r2SCAN+rVV10 on rev-vdW-DF2 geometries predicts that an ordered monolayer of the thiol C4H10S (R-SH → RS* + H*, R = butyl, H* on a surface anion) on bare rutile SnO2(110) (3.11 molecules/nm², 2 per cell) (remark: not checked against measurements; sensitive to the slab's thickness) has a reaction energy per molecule (from the uncoated surface and the gas, negative if favourable) of -2.31 eV. r2SCAN+rVV10 on rev-vdW-DF2 geometries predicts that an ordered monolayer of the carboxylic acid C3H6O2 (R-COOH → RCOO* + ½ H2, R = ethyl) on unmodified molybdenum (110) (4.77 molecules/nm², 1 per cell) (remark: not checked against measurements; a carboxylate has bent over, and binds through its carbon too) has a reaction energy per molecule (from the uncoated surface and the gas, negative if favourable) of -2.53 eV. rev-vdW-DF2 predicts that an ordered monolayer of the aminosilane C8H21NSi (O-H* + R-SiMe2(NMe2) → O-SiMe2R* + HNMe2, R = butyl) on (0001) plane of low quartz (α-SiO2) with a silanol number of 9.7 OH/nm² (all geminal) (1.95 molecules/nm², 2 per cell) (remark: not checked against measurements) has a reaction energy per molecule (from the uncoated surface and the gas, negative if favourable) of -0.81 eV and a reaction energy per area (from the uncoated surface and the gas, negative if favourable) of -1.6 eV/nm². r2SCAN+rVV10 on rev-vdW-DF2 geometries predicts that an ordered monolayer of the phosphonic acid C4H11O3P (R-PO(OH)2 → RPO3H* + ½ H2, R = butyl) on unmodified silver (111) (3.47 molecules/nm², 1 per cell) (remark: not checked against measurements) has a reaction energy per molecule (from the uncoated surface and the gas, negative if favourable) of -1.62 eV and a work function of the uncoated surface of 4.57 eV.